{"formula": "scandium zirconium nitride (ScZrN2)", "sg": "R-3m", "case": "(11-20) surface plane, 8.0-Å-thick slab", "xc": "PET-OMAD-S (machine-learned potential)", "specific surface energy [J m-2]": 2.96}
{"formula": "hafnium selenide (HfSe3)", "sg": "P21/m", "case": "Au substituting for Hf, site fraction 1/8", "xc": "r2SCAN+rVV10", "substitutional energy [eV]": 5.96}
{"formula": "Hf4NbC2N3", "sg": "I4mm", "xc": "HSE06", "average DOS within approximately ±0.4 eV of the Fermi level [states/eV per atom]": 0.243}
{"formula": "chalcopyrite CuBS2", "case": "Se substituting for B, site fraction 1/10", "xc": "r2SCAN", "remark": "doubtful: a label or description may not fit the structure that was computed", "mean distance between the dopant and its 4 nearest neighbours [Å]": 2.473}
{"formula": "Cd4Zn3S6Se", "sg": "R3m", "case": "neutral S vacancy (site 5 of 6), 42-atom cell, from the pure elements", "xc": "r2SCAN+D4", "remark": "doubtful: it includes the strain energy of another functional's geometry", "E_form [eV]": 4.40}
{"formula": "AlPS3Se", "sg": "P1", "case": "Br substituting for S (site 2 of 3), 1 in 18", "xc": "HSE06", "unit-cell edge length a [Å]": 5.664, "lattice constant b [Å]": 5.916, "lattice constant c [Å]": 6.079, "mean distance between the dopant and its 2 nearest neighbours [Å]": 2.619, "relative change in mean atomic volume [%]": 2.877}
{"formula": "manganese aluminum oxide (Mn2AlO6)", "sg": "P-31m", "case": "(10-10) surface plane, 16.3-Å-thick slab", "xc": "r2SCAN+rVV10", "average DOS within approximately ±0.2 eV of the Fermi level [states/eV per atom]": 0.392, "spin polarisation in the vicinity of the Fermi level [%]": 99.96, "largest on-site spin moment [μB]": 2.488}
{"formula": "sodium chromium hydride (Na3CrH6)", "sg": "R-3", "case": "Cd substituting for Cr, site fraction 1/7", "xc": "r2SCAN+rVV10", "substitutional energy [eV]": 3.57}